Calculated properties

r2SCAN meta-GGA run on monoclinic LaVOS₂ (C2/m, No. 12) finished: shortest V–O distance = 1.95 Å, shortest La–O distance = 2.39 Å, shortest V–S distance = 2.46 Å
r2SCAN meta-GGA run on tarbuttite (Zn₂(PO₄)(OH)) finished: shortest H–O distance = 0.97 Å, shortest P–O distance = 1.53 Å, shortest Zn–O distance = 1.96 Å
r²SCAN+U run on tetragonal BaLa₂Fe₂O₇ (I4/mmm, No. 139) finished: shortest Fe–O distance = 1.98 Å, shortest La–O distance = 2.33 Å, shortest Ba–O distance = 2.79 Å
r²SCAN+rVV10 run on orthorhombic ordered Mg₀.₂₅Cd₀.₇₅Te (Amm2, No. 38) finished: shortest Mg–Te distance = 2.79 Å, shortest Cd–Te distance = 2.82 Å
r²SCAN+U+rVV10 run on monoclinic KCaMnCl₅ (C2/c, No. 15) finished: shortest Mn–Cl distance = 2.36 Å, shortest Ca–Cl distance = 2.63 Å, shortest K–Cl distance = 3.05 Å
r²SCAN+U+rVV10 run on triclinic NH₄FeBr₃ (P1, No. 1) finished: shortest N–H distance = 1.02 Å, shortest H–Br distance = 2.39 Å, shortest Fe–Br distance = 2.56 Å
r2SCAN meta-GGA run on rhombohedral Ba₇Sn(BO₃)₆ (R-3, No. 148) finished: shortest B–O distance = 1.37 Å, shortest Sn–O distance = 2.07 Å, shortest Ba–O distance = 2.64 Å
r2SCAN meta-GGA run on rhombohedral AgBi₂RhO₆ (R3, No. 146) finished: shortest Rh–O distance = 1.99 Å, shortest Bi–O distance = 2.18 Å, shortest Ag–O distance = 2.28 Å
r2SCAN meta-GGA run on tetragonal ordered Hf₀.₅Zr₀.₅O₂ (I4₁/a, No. 88) finished: shortest Hf–O distance = 2.06 Å, shortest Zr–O distance = 2.07 Å
r²SCAN+U run on K2MnF5·H2O (P21/m) finished: shortest O–H distance = 0.97 Å, shortest H–F distance = 1.76 Å, shortest Mn–F distance = 1.85 Å, shortest K–F distance = 2.68 Å
r²SCAN+rVV10 run on monoclinic NbS₂Br₂ (C2/m, No. 12) finished: shortest S–S distance = 2.01 Å, shortest Nb–S distance = 2.48 Å, shortest Nb–Br distance = 2.73 Å
r2SCAN meta-GGA run on Sr2NiN2 (I4/mmm) finished: shortest Ni–N distance = 1.74 Å, shortest Sr–N distance = 2.63 Å
r2SCAN meta-GGA run on monoclinic Ga₄SiO₈ (C2/m, No. 12) finished: shortest Si–O distance = 1.72 Å, shortest Ga–O distance = 1.81 Å
r2SCAN meta-GGA run on orthorhombic LaCrSe₃ (Pnma, No. 62) finished: shortest Cr–Se distance = 2.51 Å, shortest La–Se distance = 3.10 Å
r²SCAN+rVV10 run on tetragonal CsAuI₃ perovskite (I4/mmm, No. 139) finished: shortest Au–I distance = 2.62 Å, shortest Cs–I distance = 4.13 Å
r²SCAN+rVV10 run on trigonal Cs₂LaCuBr₆ (P-3m1, No. 164) finished: shortest Cu–Br distance = 2.73 Å, shortest La–Br distance = 2.90 Å, shortest Cs–Br distance = 3.80 Å
r2SCAN meta-GGA run on rhombohedral NaYS₂ (R-3m, No. 166) finished: shortest Y–S distance = 2.75 Å, shortest Na–S distance = 2.92 Å
r2SCAN meta-GGA run on rhombohedral KYO₂ (R-3m, No. 166) finished: shortest Y–O distance = 2.31 Å, shortest K–O distance = 2.79 Å
r²SCAN+U run on YCr(BO3)2 (R-3) finished: shortest B–O distance = 1.38 Å, shortest Cr–O distance = 2.00 Å, shortest Y–O distance = 2.29 Å
r²SCAN+rVV10 run on tetragonal CuInSiSe₄ (I-4, No. 82) finished: shortest Si–Se distance = 2.29 Å, shortest Cu–Se distance = 2.41 Å, shortest In–Se distance = 2.60 Å
r²SCAN+rVV10 run on rhombohedral V₂Mo₂O₁₁ (R-3m, No. 166) finished: shortest Mo–O distance = 1.71 Å, shortest V–O distance = 1.79 Å
r2SCAN meta-GGA run on orthorhombic Sr₂SmCu₂GaO₇ (Ima2, No. 46) finished: shortest Ga–O distance = 1.83 Å, shortest Cu–O distance = 1.93 Å, shortest Sm–O distance = 2.42 Å, shortest Sr–O distance = 2.46 Å
r2SCAN meta-GGA run on Eu2SiS4 (P21/m) finished: shortest Si–S distance = 2.12 Å, shortest Eu–S distance = 2.92 Å
r2SCAN meta-GGA run on rhombohedral Pd₃S₈ (R-3, No. 148) finished: shortest S–S distance = 2.00 Å, shortest Pd–S distance = 2.47 Å
r2SCAN meta-GGA run on tetragonal CaZrV₂O₈ (I-4m2, No. 119) finished: shortest V–O distance = 1.70 Å, shortest Zr–O distance = 2.19 Å, shortest Ca–O distance = 2.29 Å
r2SCAN meta-GGA run on Sc3RhC4 (C2/m) finished: shortest C–C distance = 1.43 Å, shortest Rh–C distance = 2.19 Å, shortest Sc–C distance = 2.34 Å
r2SCAN meta-GGA run on trigonal SrPtTeO₆ (P312, No. 149) finished: shortest Te–O distance = 1.95 Å, shortest Pt–O distance = 2.01 Å, shortest Sr–O distance = 2.52 Å
r2SCAN meta-GGA run on Ba3CaIrO6 (R-3c) finished: shortest Ir–O distance = 2.06 Å, shortest Ca–O distance = 2.35 Å, shortest Ba–O distance = 2.69 Å
r2SCAN meta-GGA run on KBiP2S6 (P21) finished: shortest P–S distance = 1.97 Å, shortest Bi–S distance = 2.73 Å, shortest K–S distance = 3.24 Å
r²SCAN+rVV10 run on orthorhombic SrGa₂Te₄ (Cccm, No. 66) finished: shortest Ga–Te distance = 2.62 Å, shortest Sr–Te distance = 3.45 Å
r2SCAN meta-GGA run on tetragonal PbPdF₄ (I4/mcm, No. 140) finished: shortest Pd–F distance = 1.99 Å, shortest Pb–F distance = 2.55 Å
r2SCAN meta-GGA run on CdAl4As4Se (R3m) finished: shortest Al–Se distance = 2.40 Å, shortest Al–As distance = 2.46 Å, shortest Cd–As distance = 2.58 Å